{"compound": "CaHg5In2(114) slab", "space_group": "I4/mmm, #139", "method": "DFT (r2SCAN)", "surface energy γ [J/m2]": 0.38}
{"compound": "BiO2Sc2(101) slab", "space_group": "I4/mmm, #139", "method": "r2SCAN+rVV10", "surface energy γ [J/m2]": 1.01}
{"compound": "L12 yttrium trialuminide(210) slab", "space_group": "Pm-3m, #221", "method": "DFT (r2SCAN)", "surface energy γ [J/m2]": 1.17}
{"compound": "Al2As4MgSn(211) slab", "space_group": "I-42m, #121", "method": "r2SCAN+rVV10", "surface energy γ [J/m2]": 0.98}
{"compound": "Be2Ni3Si(10-12) slab", "space_group": "P-3m1, #164", "system": "NSP calculation", "method": "DFT (PBEsol)", "surface energy γ [J/m2]": 2.10}
{"compound": "BaCu2KTe4(102) slab", "space_group": "I4mm, #107", "method": "DFT (PBEsol)", "surface energy γ [J/m2]": 0.38}
{"compound": "MoPd7(116) slab", "space_group": "I4/mmm, #139", "method": "DFT (r2SCAN)", "surface energy γ [J/m2]": 1.75}
{"compound": "Ag4In9Y11(111) slab", "space_group": "Cmmm, #65", "method": "DFT (r2SCAN)", "surface energy γ [J/m2]": 1.17}